## Sn3AsTeS [#11]
r2SCAN+rVV10 results
5s-projected electron count per Sn site in the occupied bands: 1.7
DOS-weighted average of E − E_F over occupied Sn 5s states: -6.39 eV
5p-projected electron count per Sn site in the occupied bands: 1.9
4s-projected electron count per As site in the occupied bands: 1.7
DOS-weighted average of E − E_F over occupied As 4s states: -10.66 eV
4p-projected electron count per As site in the occupied bands: 3.6

## La12MgGe5 [#71]
r2SCAN results
4p-projected electron count per Ge site in the occupied bands: 2.8
DOS-weighted average of E − E_F over occupied Ge 4p states: -2.12 eV